Calculated properties

- InAl3Sb4 in Amm2: DFT (r2SCAN) (remark: without LO-TO splitting) highest Γ-point phonon frequency 326 cm-1
- Sr4SbAs in #123: DFT-PBEsol bulk modulus B_0 33 GPa